Calculated properties

| Crystal | Space group | Case | Method | Computed band gap [eV] |
|---|---|---|---|---|
| Pb2ZrTiO6 | Cm | -4.5% biaxial strain in the (010) plane | HSE06 hybrid DFT | 3.17 |
| HfAuZn$_{2}$ | No. 225 | - | HSEsol+SOC | 0.00 |